DFT results

ωB97M-V/C-PCM//B3LYP-D4 predicts that the oxidative attack of H2O2 on the Ge–Si bond of the Ge(GeH3)(SiH3)(OH)–SiH3 cluster model of SiGe in water (pathway other than the lowest located, oxidation via two or more elementary steps, 3 additional waters treated explicitly, 1 molar etchant) (remark: this method missed its lab check; rough, as a constrained structure stands in for a saddle; ωB97M-V's barriers for Ge and SiGe are far above those from measured etch rates) has a ΔG‡ at 25 °C (maximum rise in G from the reactants or any prior minimum) of 100.0 kJ mol⁻¹. rev-vdW-DF2 gives Co_1 on clean AlN(10-10) (remark: the same calculation in r2SCAN+rVV10 missed its lab check on metal adatoms; functionals disagree on its spin) an energy of adsorption from the free atom (negative for stable adsorption) of -2.809 eV. r2SCAN ΔSCF predicts that H_i–V_O in beta-gallium oxide (charge +1, on the O site with 3 Ga at 1.84 to 1.94 Å, atom: Ga with 5 O at 1.90 to 2.02 Å, 2.1 Å from the defect) (remark: such values missed their lab check, which had only other elements; the H fills the vacancy) has a Ga 2p BE shift referenced to the same crystallographic site in the pristine host of 0.79 eV, a Ga 2p core-level binding energy shift relative to the average over Ga sites in the perfect crystal of 0.74 eV, an initial-state term of ΔE_B(Ga 2p) (defective minus perfect crystal, same site) of 0.89 eV and a final-state term of the Ga 2p CLS (referenced to the equivalent site in the defect-free bulk) of -0.10 eV. ωB97M-V//ωB97X-D3(BJ) gives the gas-phase dissociative ionization e⁻ + Sn(vinyl)4 → Sn(vinyl)3⁺ + C2H3 + 2 e⁻ (remark: not checked against measurements) a 0 K thermochemical limit for the reaction of 9.45 eV. r²SCAN predicts that an H atom (neighbours Zn at 1.53 Å (which has 2 O); nearest O at 3.10 and 3.13 Å) at an O vacancy holding one H (charge -1; as H on metal; the missing O was bonded to 2 In and 1 Zn; nearest metals In at 1.4 Å, In at 2.4 Å, Zn at 2.6 Å, Ga at 3.1 Å and In at 3.7 Å) in a-InGaZnO4 at a low density of 4.75 g/cm³ (remark: such values missed their lab check, which had only other elements; a learned potential made the glass; metals trap two of the electrons, and in HSE06 such forms are almost never as stable as charge +1) has a nuclear quadrupole coupling constant C_Q of ²H of 0.074 MHz and an asymmetry parameter η of the electric field gradient tensor of 0.03. PBEsol ΔSCF on r2SCAN+rVV10 geometries gives a Cl atom (in Cl3Hf; bonded to Hf, and to W of the surface; one of 2 alike) of the adsorbed product of the step HfCl4 → HfCl3* + Cl* on clean (110) surface of tungsten (surface concentration Γ = 0.88 nm⁻²) (remark: not checked against measurements; the product may have lower forms) a ΔBE(Cl 2p3/2) vs. Cl bonded to Hf in HfCl4(g) (adsorbate-free surface work function Φ added) of -2.01 eV. optB88-vdW//r2SCAN+rVV10 gives the reaction O-H* + Hf(MeCp)2Me(OMe) → O-Hf(MeCp)2Me* + MeOH (Hf(MeCp)2Me(OMe) = methoxo(methyl)bis(methylcyclopentadienyl)hafnium) at a full inhibitor layer of (dimethylamino)trimethylsilane (bound by SiMe3(NMe2) + H* → SiC3H9* + C2H7N; 2.8 per nm²), less one molecule per cell, on amorphous SiO2 with 4.1 OH per nm² (1.45 nm² cell) (remark: not checked against measurements; one patch of a glass that a learned potential made; the slab has a lower form) an energy change of reaction from isolated reactants to adsorbed products of -0.64 eV. ωB97M(2)//PBE0-D3(BJ) gives the gas-phase reaction AsH2Et → AsH3 + C2H4 (remark: not checked against measurements) a single-step enthalpy barrier at 298 K of 277.3 kJ mol⁻¹.